According to r2SCAN meta-GGA, Cl incorporated on the O sublattice (site 1 of 4) in LaLuNb2O8 (P2) (1 out of 16) has a total spin magnetic moment of the cell of 1 μB and a largest local magnetic moment (spin contribution) of 0.414 μB.
According to PET-MAD-S 1.6 (machine-learned potential), Sb incorporated on the Bi sublattice (site 1 of 2) in SiBi4Te7 (P-3m1) (1 out of 16) (remark: doubtful: it includes the strain energy of another functional's geometry) has a ΔE_sub of 0.28 eV.
At the optB88-vdW level, a neutral Ti antisite on the La site in LaTi2FeO6 (R3) (cell size N_atoms = 40) shows an average DOS within approximately ±0.4 eV of the Fermi level of 0.473 states/eV per atom, a spin polarisation in the vicinity of the Fermi level of -67.57 %, a total spin magnetic moment of the cell of 13 μB and a largest local magnetic moment (spin contribution) of 3.478 μB.
According to SG4, a neutral As antisite on the In site (next to 3 As and 1 Sb) in ordered InAs0.875Sb0.125 (P-4m2) (32 atoms per supercell, pure elements as reference) (remark: doubtful: it includes the strain energy of another functional's geometry) has a formation energy of 1.45 eV.
At the DFT (PBEsol) level, Zn3S2Te (P3m1) shows a B0 of 65 GPa.
According to r2SCAN meta-GGA, Cu substituting for Mn in AlB2-type MnB2 (P6/mmm) (1 in 8) has a cell parameter a of 3.011 Å, a unit-cell parameter c of 3.060 Å, an average nearest-neighbor distance at the 12-coordinate dopant site of 2.317 Å and a change in average atomic volume of 1.363 %.
At the r2SCAN meta-GGA level, a neutral vacancy on the S sublattice (site 1 of 3) in a sheet of ordered HfS1.5Te0.5 (cell size N_atoms = 36) (remark: doubtful) shows a work function of 4.63 eV.
According to DFT-LDA, Pt3Pd (P63/mmc) (remark: doubtful: it includes the strain energy of another functional's geometry) has a formation energy of 0.05 eV/atom.